NiPd5C2 in C2
functional: r2SCAN+rVV10
calculated band gap: 0.00 eV

LiAgAl2Sn2Se8 in Imm2, orthorhombic, uniaxial [001] strain of +1.5%
functional: HSE12s
calculated E_g^dir: 0.898 eV
median energy of optical excitations: 5.352 eV

IrMn in P4/mmm, tetragonal, (001) plane strained biaxially by +0.5%
functional: r2SCAN
calculated band gap: 0.00 eV

C6H3Cl2NO2 in P21/m
functional: SOGGA
conduction-band effective mass: 2.50 m0

HfTiIr4Zn2 in I4mm, tetragonal
functional: r2SCAN
mean atomic volume: 14.8 Å^3/atom

chromous oxide (CrO) in P42/mmc, tetragonal
functional: r2SCAN
remark: not the ground state
crystallographic density D_x: 4.831 g/cm^3
mean NN distance: 1.989 angstrom
a-axis length: 2.973 angstrom
c-axis length: 5.289 angstrom
average distance from the Cr site to its 4 nearest neighbors: 1.989 angstrom

carbon dioxide (CO2) in R-3m, rhombohedral, at 1 GPa
functional: DD-PBE0
imaginary refractive index (589 nm): 0.000
imaginary refractive index (193 nm): 0.000

SrCaPdNiAs4 in P1
functional: vdW-DF-cx
density of states within about 0.4 eV of the Fermi energy: 0.383 states/eV per atom